Calculated properties

Y2ZrZn3 [P-3m1], (10-10) facet, 12.6 Å film
functional: DFT (PBEsol)
surface energy per unit area: 1.39 J m-2

Ti3Al [Pmmn], (1 0 0) facet, 9.2 Å film
functional: r²SCAN+rVV10
remark: doubtful: it includes the strain energy of another functional's geometry
surface energy per unit area: 2.26 J m-2

Ni6BSn2 [Fm-3m], (111) surface, 13.0 Å film
functional: DFT (PBEsol)
surface energy per unit area: 1.45 J m-2

In3NP2 [Cmc21], (1 1 0) facet, 3.8 Å film
functional: N12
remark: doubtful: it includes the strain energy of another functional's geometry
surface energy per unit area: 0.41 J m-2

Sr3BiS4 [I4/mmm], (1 0 0) facet, 12.0 Å film
functional: DFT (PBEsol)
surface energy per unit area: 0.38 J m-2

Hf2MoZn2 [Cmmm], (1 0 0) facet, 3.6 Å film
functional: HSE06 hybrid DFT
remark: doubtful: it includes the strain energy of another functional's geometry
surface energy per unit area: 1.82 J m-2

Nb2CN [Imm2], (1 0 0) facet, 4.5 Å film
functional: r2SCAN meta-GGA
surface energy per unit area: 2.92 J m-2

HCdOF [Pmn21], (010) surface, 11.0 Å film
functional: vdW-DF3-opt2
remark: doubtful: it includes the strain energy of another functional's geometry
surface energy per unit area: 0.47 J m-2

D019 Fe3Ge [P63/mmc], (10-11) facet, 9.0 Å film
functional: PET-OMat-S (machine-learned potential)
surface energy per unit area: 1.90 J m-2

La2Pd6Zn [P-3m1], (10-10) facet, 9.9 Å film
functional: PET-OMAD-S (machine-learned potential)
surface energy per unit area: 1.20 J m-2

CoCu2 [P-6m2], (11-20) surface, 7.4 Å film
functional: HSEsol
remark: doubtful: it includes the strain energy of another functional's geometry
surface energy per unit area: 1.85 J m-2

SrMg4Ag2 [P42/mnm], (001) surface, 9.1 Å film
functional: PET-MAD-S 1.6 (machine-learned potential)
surface energy per unit area: 0.83 J m-2

BaMg3 [Fm-3m], (1 1 0) facet, 16.5 Å film
functional: DFT (PBEsol)
surface energy per unit area: 0.58 J m-2

Y2Sb [P4/nmm], (0 0 1) facet, 8.4 Å film
functional: DFT-LDA
remark: doubtful: it includes the strain energy of another functional's geometry
surface energy per unit area: 0.95 J m-2

RhPtGe2 [Pmn21], (010) surface, 11.1 Å film
functional: mBEEF
remark: doubtful: it includes the strain energy of another functional's geometry
surface energy per unit area: 2.06 J m-2

Nb3Au [P4/mmm], (1 1 0) facet, 9.5 Å film
functional: HISS
remark: doubtful: it includes the strain energy of another functional's geometry
surface energy per unit area: 2.16 J m-2